Computed values

With r²SCAN, we obtain for monoclinic Na2NpTaN4 in P2/m, No. 10 a sizes of spin moments (with spin-orbit coupling, Np) of 1.56 μB.
With r²SCAN, we obtain for orthorhombic Ni2PtAu in Pmmm, No. 47 a sizes of spin moments (with spin-orbit coupling, Ni) of 0.84 μB, a sizes of spin moments (with spin-orbit coupling, Pt) of 0.31 μB and a net spin moment (with spin-orbit coupling) of 1.88 μB per formula unit.
Calculations on CoRhPt2 in P4mm with r²SCAN yield a sizes of spin moments (with spin-orbit coupling, Co) of 2.27 μB, a sizes of spin moments (with spin-orbit coupling, Rh) of 0.96 μB and a net spin moment (with spin-orbit coupling) of 3.71 μB per formula unit.
With r²SCAN, we obtain for La2MnPt4Sb3 in P-4m2 a sizes of spin moments (with spin-orbit coupling, Mn) of 4.09 μB.
Calculations on Sr3MnHf2O9 in P-3m1 with r2SCAN+U yield a sizes of spin moments (with spin-orbit coupling, Mn) of 2.59 μB.
Calculations on CeUO4 in R-3m with r2SCAN+U yield a sizes of spin moments (with spin-orbit coupling, Ce) of 0.84 μB and a sizes of spin moments (with spin-orbit coupling, U) of 0.87 μB.
Calculations on tetragonal Sr2MnTe2F2 in P-4m2, No. 115 with r²SCAN yield a sizes of spin moments (with spin-orbit coupling, Mn) of 4.30 μB.
Calculations on rhombohedral LiNpNSe in R-3m, No. 166 with r²SCAN yield a sizes of spin moments (with spin-orbit coupling, Np) of 2.40 μB.
With r²SCAN, we obtain for monoclinic Sr2CdIrO6 in P21/c, No. 14 a sizes of spin moments (with spin-orbit coupling, Ir) of 1.10 μB and a sizes of spin moments (with spin-orbit coupling, O) of 0.16 μB.
With r²SCAN, we obtain for orthorhombic ScCoSn in Cmcm, No. 63 a sizes of spin moments (with spin-orbit coupling, Co) of 1.27 μB.
With r2SCAN+rVV10, we obtain for trigonal Tl2AgGdI6 in P-3, No. 147 a sizes of spin moments (with spin-orbit coupling, Gd) of 6.98 μB and a net spin moment (with spin-orbit coupling) of 6.98 μB per formula unit.
With r²SCAN, we obtain for tetragonal TaCoIr2 in P4/mmm, No. 123 a sizes of spin moments (with spin-orbit coupling, Co) of 1.44 μB.
Calculations on trigonal LiMnIO6 in P312, No. 149 with r²SCAN yield a sizes of spin moments (with spin-orbit coupling, Mn) of 2.47 μB.
Calculations on MoZnSn4 in I4/mcm with r²SCAN yield a sizes of spin moments (with spin-orbit coupling, Mo) of 0.31 μB and a net spin moment (with spin-orbit coupling) of 0.46 μB per formula unit.
Calculations on tetragonal Ni4Pd3Pt in I4/mmm, No. 139 with r²SCAN yield a sizes of spin moments (with spin-orbit coupling, Ni) of 0.97 μB, a sizes of spin moments (with spin-orbit coupling, Pd) of 0.35 μB, a sizes of spin moments (with spin-orbit coupling, Pt) of 0.41 μB and a net spin moment (with spin-orbit coupling) of 4.98 μB per formula unit.
With r2SCAN+U, we obtain for rhombohedral NiPt(BO3)2 in R-3, No. 148 a sizes of spin moments (with spin-orbit coupling, Ni) of 1.73 μB and a net spin moment (with spin-orbit coupling) of 2.00 μB per formula unit.
Calculations on rhombohedral BaPu(BO3)2 in R-3, No. 148 with r2SCAN+U yield a sizes of spin moments (with spin-orbit coupling, Pu) of 3.44 μB and a net spin moment (with spin-orbit coupling) of 3.85 μB per formula unit.
Calculations on monoclinic Tl2EuCl8 in P2/c, No. 13 with r2SCAN+rVV10 yield a sizes of spin moments (with spin-orbit coupling, Eu) of 6.59 μB.
Calculations on orthorhombic MoNi2Pt5 in Pbam, No. 55 with r²SCAN yield a sizes of spin moments (with spin-orbit coupling, Ni) of 0.45 μB.
Calculations on MnCr2IrO8 in Cmmm with r2SCAN+U yield a sizes of spin moments (with spin-orbit coupling, Mn) of 2.71 μB, a sizes of spin moments (with spin-orbit coupling, Cr) of 2.05 μB, a sizes of spin moments (with spin-orbit coupling, Ir) of 0.59 μB, a sizes of spin moments (with spin-orbit coupling, O) of 0.13 μB and a net spin moment (with spin-orbit coupling) of 6.15 μB per formula unit.
With r²SCAN, we obtain for orthorhombic Mn4NiPt5 in Pmmm, No. 47 a sizes of spin moments (with spin-orbit coupling, Mn) of 3.98 μB and a sizes of spin moments (with spin-orbit coupling, Ni) of 0.96 μB.
Calculations on monoclinic Rb3Na2US6 in C2/m, No. 12 with r2SCAN+rVV10 yield a sizes of spin moments (with spin-orbit coupling, U) of 0.16 μB, a sizes of spin moments (with spin-orbit coupling, S) of 0.14 μB and a net spin moment (with spin-orbit coupling) of 1.00 μB per formula unit.
With r²SCAN, we obtain for URhPO in P4/nmm a sizes of spin moments (with spin-orbit coupling, U) of 1.68 μB and a net spin moment (with spin-orbit coupling) of 2.06 μB per formula unit.
With r²SCAN, we obtain for LiSr2PuO6 in P21/c a sizes of spin moments (with spin-orbit coupling, Pu) of 1.06 μB.
Calculations on rhombohedral Yb3ScO6 in R-3, No. 148 with r²SCAN yield a sizes of spin moments (with spin-orbit coupling, Yb) of 0.86 μB and a net spin moment (with spin-orbit coupling) of 2.75 μB per formula unit.
With r²SCAN, we obtain for LiAc4PtO8 in Cmmm a sizes of spin moments (with spin-orbit coupling, Pt) of 0.32 μB.
Calculations on rhombohedral NpOBr in R-3m, No. 166 with r2SCAN+rVV10 yield a sizes of spin moments (with spin-orbit coupling, Np) of 3.15 μB.
With r²SCAN, we obtain for hexagonal Co2TaGa in P63/mmc, No. 194 a sizes of spin moments (with spin-orbit coupling, Co) of 1.21 μB.
Calculations on monoclinic Ce2Te4O11 in C2/c, No. 15 with r2SCAN+U yield a sizes of spin moments (with spin-orbit coupling, Ce) of 0.93 μB and a net spin moment (with spin-orbit coupling) of 1.98 μB per formula unit.
With r2SCAN+rVV10, we obtain for tetragonal Ce4SnSe3 in I4/mmm, No. 139 a sizes of spin moments (with spin-orbit coupling, Ce) of 1.04 μB.
With r²SCAN, we obtain for hexagonal Y3CoAl3Sn2 in P-62m, No. 189 a sizes of spin moments (with spin-orbit coupling, Co) of 0.32 μB.
Calculations on K2AcNpSe4 in P2/m with r2SCAN+rVV10 yield a sizes of spin moments (with spin-orbit coupling, Np) of 3.63 μB.